Fe2ZrAl [Fm-3m, No. 225] / DFT-r2SCAN / electrons per atom (filled shells, Fe 3d): 6.8 / band centre from the Fermi level (filled shells, Fe 3d): -2.14 eV / electrons per atom (filled shells, Zr 4d): 3.4 / band centre from the Fermi level (filled shells, Zr 4d): -2.21 eV / electrons per atom (filled shells, Al 3p): 2.6 / band centre from the Fermi level (filled shells, Al 3p): -2.86 eV
InGa8 [I4/mmm, No. 139] / DFT-r2SCAN / electrons per atom (filled shells, Ga 4p): 1.8 / band centre from the Fermi level (filled shells, Ga 4p): -4.30 eV
LaBO3 [Ama2, No. 40] / DFT-r2SCAN / electrons per atom (filled shells, O 2p): 4.8 / band centre from the valence band top (filled shells, O 2p): -2.57 eV
HfFe5P3 [P2_1/m, No. 11] / DFT-r2SCAN / electrons per atom (filled shells, Hf 5d): 3.3 / band centre from the Fermi level (filled shells, Hf 5d): -3.61 eV / electrons per atom (filled shells, Fe 3d): 6.9 / band centre from the Fermi level (filled shells, Fe 3d): -2.65 eV / electrons per atom (filled shells, P 3p): 3.8 / band centre from the Fermi level (filled shells, P 3p): -5.68 eV
BaAg8As4 [I4/m, No. 87] / DFT-r2SCAN / electrons per atom (filled shells, Ba 5p): 6.0 / band centre from the Fermi level (filled shells, Ba 5p): -13.95 eV / electrons per atom (filled shells, Ag 4d): 9.8 / band centre from the Fermi level (filled shells, Ag 4d): -4.62 eV / electrons per atom (filled shells, As 4s): 1.8 / band centre from the Fermi level (filled shells, As 4s): -10.75 eV
Pd4Pt4Sn [I4/mmm, No. 139] / DFT-r2SCAN / electrons per atom (filled shells, Pd 4d): 9.3 / band centre from the Fermi level (filled shells, Pd 4d): -2.82 eV / electrons per atom (filled shells, Pt 5d): 9.0 / band centre from the Fermi level (filled shells, Pt 5d): -3.07 eV / electrons per atom (filled shells, Sn 5s): 1.3 / band centre from the Fermi level (filled shells, Sn 5s): -8.53 eV
KAgCrBr6 [P312, No. 149] / r2SCAN+U+rVV10 / electrons per atom (filled shells, K 3p): 6.0 / band centre from the Fermi level (filled shells, K 3p): -12.64 eV / electrons per atom (filled shells, Ag 4d): 9.7 / band centre from the Fermi level (filled shells, Ag 4d): -3.26 eV / electrons per atom (filled shells, Cr 3d): 4.5 / band centre from the Fermi level (filled shells, Cr 3d): -2.75 eV
Sr2CaAg2Al7 [R-3m] / DFT-r2SCAN / electrons per atom (filled shells, Ag 4d): 9.8 / band centre from the Fermi level (filled shells, Ag 4d): -5.65 eV / electrons per atom (filled shells, Al 3p): 2.6 / band centre from the Fermi level (filled shells, Al 3p): -2.74 eV
TiV15O24 [P1, No. 1] / r2SCAN+U / electrons per atom (filled shells, Ti 3d): 1.9 / band centre from the valence band top (filled shells, Ti 3d): -5.85 eV / electrons per atom (filled shells, V 3d): 3.1 / band centre from the valence band top (filled shells, V 3d): -2.97 eV / electrons per atom (filled shells, O 2p): 5.0 / band centre from the valence band top (filled shells, O 2p): -5.25 eV
Sc3Sb2P [Fddd, No. 70] / DFT-r2SCAN / electrons per atom (filled shells, Sc 3d): 1.8 / band centre from the Fermi level (filled shells, Sc 3d): -2.33 eV / electrons per atom (filled shells, Sb 5s): 1.6 / band centre from the Fermi level (filled shells, Sb 5s): -9.29 eV / electrons per atom (filled shells, Sb 5p): 4.0 / band centre from the Fermi level (filled shells, Sb 5p): -2.42 eV
Y3AgAl3Si2 [P-62m, No. 189] / DFT-r2SCAN / electrons per atom (filled shells, Si 3p): 3.0 / band centre from the Fermi level (filled shells, Si 3p): -3.08 eV
MgNb2Pd9 [P4/mmm, No. 123] / DFT-r2SCAN / electrons per atom (filled shells, Nb 4d): 4.0 / band centre from the Fermi level (filled shells, Nb 4d): -3.72 eV / electrons per atom (filled shells, Pd 4d): 9.3 / band centre from the Fermi level (filled shells, Pd 4d): -3.69 eV